* tetragonal molybdenum ferrite (Fe<sub>2</sub>MoO<sub>4</sub>) [P4<sub>1</sub>22, No. 91]: r2SCAN+U total magnetic moment per atom 0.29 μ_B/atom [experiment: Fe2MoO4 (inverse spinel, Fd-3m): saturation moment per atom = 0.0257 μB (0 K)]
* trigonal barium iron oxide BaFe<sub>2</sub>O<sub>6</sub> [P-31m, No. 162]: r2SCAN+U total magnetic moment per atom 0.00 μ_B/atom